Computed values

[r2SCAN+rVV10] free-standing (011) slab of polar orthorhombic (Pca21) Hf₀.₅Zr₀.₅O₂ with 8 cation layers, polarization along the c axis, alternating Hf/Zr layers, OH⁻ added to the positive side and H⁺ to the negative side, 2 of each per 37 Å² surface cell (remark: not checked against measurements): interlayer spacing between cation layers 1 and 2 (numbered from the positively polarized surface) = 1.523 Å, interlayer spacing between cation layers 2 and 3 (numbered from the positively polarized surface) = 1.849 Å, interlayer spacing between cation layers 3 and 4 (numbered from the positively polarized surface) = 1.701 Å, interlayer spacing between cation layers 4 and 5 (numbered from the positively polarized surface) = 1.717 Å, interlayer spacing between cation layers 5 and 6 (numbered from the positively polarized surface) = 1.707 Å, interlayer spacing between cation layers 6 and 7 (numbered from the positively polarized surface) = 1.811 Å
[r2SCAN+rVV10] free-standing (011) slab of polar orthorhombic (Pca21) ZrO₂ with 8 cation layers, top and bottom surfaces each with 2 adsorbed H₂O per 38 Å² cell, polar direction c (remark: not checked against measurements; it may have no barrier to the lower form; only metastable): interlayer spacing between cation layers 1 and 2 (numbered from the positively polarized surface) = 1.510 Å, interlayer spacing between cation layers 2 and 3 (numbered from the positively polarized surface) = 1.960 Å, interlayer spacing between cation layers 3 and 4 (numbered from the positively polarized surface) = 1.749 Å, interlayer spacing between cation layers 4 and 5 (numbered from the positively polarized surface) = 1.866 Å, interlayer spacing between cation layers 5 and 6 (numbered from the positively polarized surface) = 1.727 Å, interlayer spacing between cation layers 6 and 7 (numbered from the positively polarized surface) = 1.895 Å
[r2SCAN+rVV10] free-standing (100) slab of polar orthorhombic (Pca21) HfO₂ with 4 cation layers, polar axis [001], F-substituted surfaces, 2 O per 25 Å² on each face exchanged for 2 F apiece (remark: not checked against measurements): interlayer separation Δz between cation planes 1 and 2 (plane 1 at the surface, two-face average) = 2.636 Å, interlayer separation Δz between cation planes 2 and 3 (plane 1 at the surface, two-face average) = 2.613 Å